| Crystal | Symmetry | Case | Theory | Remark | Result |
|---|---|---|---|---|---|
| CaSb$_2$O$_4$ | P4$_2$/mbc, no. 135 | - | hybrid DFT (HSE06) | - | calculated direct band gap 3.61 eV |
| HfNbBi2 | Amm2 | - | r²SCAN+D4 | - | cell volume per atom 23.3 Å³/atom |
| LaSrO$_2$ | I4$_1$/amd, no. 141 | - | DFT (r2SCAN) | - | E$_{form}$ -2.95 eV atom⁻¹ |
| RuSc$_2$Ge | F-43m, no. 216 | - | hybrid DFT (HSE06) | - | E$_{form}$ -0.63 eV atom⁻¹ |
| Nb$_2$CaSrO$_6$ | Pmn2$_1$, no. 31 | - | DFT (r2SCAN) | - | shear modulus of elasticity 79 GPa; elastic modulus (E) 207 GPa |
| Cu$_2$Ti | P6/mmm, no. 191 | - | optB86b-vdW | - | crystallographic density D$_x$ 7.42 g/cm^3; E$_{hull}$ (compound itself excluded from the hull) -1 meV atom⁻¹; density of states at the Fermi energy 0.72 per eV per atom |
| WMoSe2S2 | P-6m2 | (11-28) surface | r²SCAN+rVV10 | - | surface formation energy 1.20 J/m2 |
| TiZr$_3$O$_8$ | P2$_1$, no. 4 | - | hybrid DFT (HSE06) | - | calculated energy gap 4.03 eV |
| WAl$_6$O$_{12}$ | R-3, no. 148 | - | r²SCAN, of the electrons alone, at long wavelengths | - | n$_{max}$ − n$_{min}$ 0.008; refr. index 1.962 |
| TcMnO$_3$ | Pnma, no. 62 | - | r²SCAN+U | - | shear modulus of elasticity 85 GPa; elastic modulus (E) 224 GPa |
| PbSn2GeTe4 | Cm | (100) surface | r²SCAN+rVV10 | - | surface formation energy 0.34 J/m2 |
| Zr5Si4 | P41212 | - | linear response in r²SCAN | - | total EPC strength 0.36 |
| Zn$_3$Ag | R-3m, no. 166 | (10-11) face | DFT (r2SCAN) | - | surface formation energy 0.73 J/m2 |
| BaAu2Ge2 | I4/mmm | - | DFT (r2SCAN) | - | E$_{form}$ -0.52 eV atom⁻¹ |
| RuSr$_4$O$_6$ | R-3c, no. 167 | - | hybrid DFT (HSE06) | - | maximum phonon frequency ω$_{max}$ at Γ (HSE06, no NAC) 601 cm-1; HSE06 integrated intensity of the strongest infrared band 2172 km/mol per formula unit; volume-normalised total infrared band strength at the HSE06 level 48.59 km/mol per Å³; fraction of the total IR intensity in the strongest line (HSE06) 28 % |
| berlinite (AlPO$_4$) | P3$_1$21, no. 152 | (01-12) face | DFT (r2SCAN) | - | IP 8.26 eV |
| TiHfSc$_2$N$_4$ | R-3m, no. 166 | spin-orbit: if heavy | the Boltzmann equation for a metal (on r²SCAN's electron-phonon coupling, with PBEsol's spin-orbit correction) | - | phonon-limited electrical resistivity at room temperature (r2SCAN, including any spin-orbit correction) 18.07 uOhm cm; lowest principal value of ρ$_e$-ph at room temperature from r2SCAN with any correction for spin-orbit interaction 17.46 uOhm cm; resistivity anisotropy ρ$_{max}$/ρ$_{min}$ (r2SCAN, with any spin-orbit correction) 1.11; electron MFP at room temperature (r²SCAN, incl. SOC correction if any) 7.1 nm; Drude relaxation time at room temperature (r2SCAN, with any spin-orbit correction) 9.3 fs; electrical resistivity of a square nanowire 8 nm wide at room temperature (r2SCAN, with any SOC correction) 31.0 uOhm cm |
| HfNb2S9 | P21/m | wavelength: 633, thickness: 10 | r²SCAN, for the best-conducting or the mean polarisation | above a zero of ε1 at 2.08 eV that is too damped to count | lowest plasmon excitation energy (polarization-averaged or polarized along the best-conducting direction) 20.54 eV |
| LiC$_6$ | P6$_3$/mmc, no. 194 | - | DFT (r2SCAN) | - | cell volume per atom 8.4 Å³/atom |
| AlYSe | P4/nmm, no. 129 | - | DFT (r2SCAN) | - | cell volume per atom 23.7 Å³/atom |
| InHg$_2$Ag$_3$ | P2/c, no. 13 | - | DFT (PBEsol) | - | E$_{form}$ -0.02 eV atom⁻¹ |
| Zr$_2$SrLi$_2$N$_4$ | R-3m, no. 166 | temperature: 300, bands: hse06, carriers: electrons, doping: 19 | r²SCAN's bands fitted to HSE06's (with spin-orbit coupling) | - | HSE06 band gap of the underlying bands, including spin–orbit coupling 1.73 eV |
| Nb$_4$TaBa$_2$O$_9$ | P4/mmm, no. 123 | - | DFT (r2SCAN) | - | majority-minus-minority spin polarisation of the current 0.00 %; minimum plasma energy ħω_p over all directions 0.87 eV; plasma frequency maximized over polarization directions 3.69 eV; resistivity × mean free path (ρλ) 31.5 10⁻¹⁶ Ω m²; ρλ figure of merit along the optimum axis 21.7 10⁻¹⁶ Ω m²; ρλ along the worst axis 325.9 10⁻¹⁶ Ω m² |
| Cd3Ga2As2Se2S | Cm | - | DFT (r2SCAN) | - | net spin moment 0.00 μ_B/atom |
| Zr2Ru4SnGe | R-3m | - | DFT (r2SCAN) | - | K$_0$ 215 GPa |
| wurtzite InN | - | (10-10) face | DFT (r2SCAN) | - | surface formation energy 1.45 J/m2 |
| BeRu$_4$Si$_2$ | Pnma, no. 62 | - | DFT (r2SCAN) | - | crystallographic density D$_x$ 9.15 g/cm^3; atomisation energy per atom 5.87 eV atom⁻¹; density of states at the Fermi energy 0.535 per eV per atom |
| CdZn(CN2)2 | I212121 | wavelength: 248, thickness: 2000, diameter: 50, bias: 3, gap: HSE06, bands: semilocal | HSE06, with r²SCAN's spin-orbit correction | - | calculated energy gap of the photodiode's absorbing layer 4.11 eV |
| zinc-blende GaN | F-43m | - | G₀W₀@r²SCAN | - | offset of the lowest direct bandgap above the fundamental bandgap in one-shot GW before excitonic corrections 0.00 eV |
| Al$_5$CoTe$_3$O$_{18}$ | P321, no. 150 | - | DFT (r2SCAN) | - | K$_0$ 226 GPa |
| CaLaAgS3 | Pnma | (101) surface | DFT (r2SCAN) | - | surface formation energy 0.58 J/m2 |
| InSnTaO6 | P321 | - | DFT (r2SCAN) | - | K$_0$ 182 GPa |